{"formula": "gaseous Si(tBu)Cl3", "case": "name: (tert-butyl)trichlorosilane", "xc": "PBE0-D3(BJ)//ωB97X-D3(BJ)", "remark": "not checked against measurements", "ionisation energy (vertical) [eV]": 10.14, "adiabatic IE [eV]": 9.25, "E(neutral) − E(anion) at the anion's equilibrium geometry [eV]": 2.31}
{"formula": "O vacancy in the vicinity of the a-In3GaZn2O8/a-Al2O3 interface", "case": "0.6 Å into the amorphous In3GaZn2O8 from interface 2, total charge 0, reaction: the O vacancy + H2 → 2 H on its cations", "xc": "r2SCAN+rVV10", "remark": "one path at one site in one model; not checked against measurements", "energy of the reaction-path starting point relative to the neutral site and H2 at infinite separation [eV]": 0.40}
{"formula": "Y-doped 180° (010) domain wall (Y on the Zr site) in the polar orthorhombic Pca2_1 phase of ZrO2", "case": "no sign change of the tetragonal X2⁻ mode, polar layers in register, net charge -1, defect at fractional position (0, 0, 0) of the nonpolar parent, wall area 54 Å² per defect, wall migration by the shift-inside path (O stays in its cation tetrahedron)", "xc": "HSE06 on r2SCAN+rVV10 geometries", "remark": "not checked against measurements", "DW migration barrier, defect-free, same wall area [eV]": 0.041}
{"formula": "the reactant complex of the gas-phase reaction MoOCl4 + Si(OH)(CH3)(OSiH3)2 → MoO(OSi(CH3)(OSiH3)2)Cl3 + HCl", "case": "singlet; second reactant: a molecular model of a silanol beside a methyl; surface modeled: a low-k organosilicate", "xc": "r2SCAN-D4//ωB97X-D3(BJ)", "remark": "not checked against measurements", "H − H(separated reactants) at 298 K [kJ mol⁻¹]": -62.5}
{"formula": "H-covered Si(111) with one adatom bound to each topmost Si", "case": "etch step (*Si)GeHCl2 + HF(g) → *SiH + GeHCl2F(g) (HF breaking the last Ge-Si back bond), in-plane cell area of 1.15 nm²", "xc": "r2SCAN+rVV10", "remark": "its k-points omit Γ, so the gap may be too wide", "E_LUMO − E_vac of the slab (after the step, any gaseous product desorbed) [eV]": -3.62}
{"formula": "gas-phase reaction Si(CH3)3(OH) → Si(CH2)(CH3)2 + H2O", "xc": "RPBE//PBE0-D3(BJ)", "remark": "the same calculation in ωB97M-V missed its lab check on main-group barriers", "enthalpy barrier at 298 K for one step [kJ mol⁻¹]": 278.0}
{"formula": "isolated neutral S–Mo diatomic system", "case": "zero of energy at infinitely separated atoms, lowest electronic state obtained", "xc": "scalar-relativistic LDA", "remark": "not checked against measurements", "interaction energy ΔE_int at 0.5 Å [eV]": 1237.9, "interaction energy ΔE_int at 0.6 Å [eV]": 710.7, "interaction energy ΔE_int at 0.7 Å [eV]": 435.9, "interaction energy ΔE_int at 0.8 Å [eV]": 274.7, "interaction energy ΔE_int at 0.9 Å [eV]": 172.0, "interaction energy ΔE_int at 1 Å [eV]": 105.8}
{"formula": "the reaction IrH(PF3)4* → Ir(PF3)4* + H* on Al/Ir-terminated IrAl(110)", "xc": "RPBE//rev-vdW-DF2", "remark": "this method puts whole depositions too far uphill", "reaction energy at infinite separation of the adsorbed species [eV]": 0.20}
{"formula": "YNi4P2", "sg": "P42/mnm", "case": "structure optimized with r2SCAN", "xc": "LAK", "ρ₀λ product along a (constant mean free path approximation) [×10⁻¹⁶ Ω m²]": 18.5, "ρλ along the c axis at constant λ [×10⁻¹⁶ Ω m²]": 13.3, "resistivity times electron mean free path (same λ for all states, from the directional mean of the conductivity) [×10⁻¹⁶ Ω m²]": 16.4}
{"formula": "hydrogen-covered (0001) surface of 4H-SiC", "case": "neutral As atom on Si's site, simulation cell of area 0.98 nm²", "xc": "HSE06-D3(BJ)//r2SCAN+rVV10", "remark": "r2SCAN+rVV10 missed its lab check; a state is metallic, and so sensitive to the k-mesh; its electronic state is in doubt", "segregation energy from the fifth atomic layer to the top atomic layer (negative if favourable) [eV]": -0.21, "segregation energy from the fifth atomic layer to the third atomic layer (negative if favourable) [eV]": 0.02, "segregation energy from the fifth atomic layer to the top atomic layer, with that site's H gone to the gas as ½ H2 (negative if favourable) [eV]": -2.20}
{"formula": "SiH2I2 adsorbed on Si-terminated ZrSi2(021) (axes c < a < b)", "xc": "rev-vdW-DF2", "remark": "some starts fell apart, so it may be short-lived", "zero-point energy change on adsorption (ΔZPE) [eV]": 0, "q_Bader(ads) [e]": -0.03, "adsorbate-induced work function change, one adsorbate per 0.92 nm² [eV]": -0.86, "ω_max of the adsorbate (harmonic) [cm^-1]": 2181}
{"formula": "a Si dangling bond (backed by three O) with added NH2 near the interface of SiO2 on Si(001)", "case": "3.1 Å into the amorphous SiO2 from interface 1", "xc": "r2SCAN", "remark": "one site in one model; shallow levels aren't counted; a lower structure may be missing", "stable charge q for EV ≤ EF ≤ EC of Si [e]": 0.00}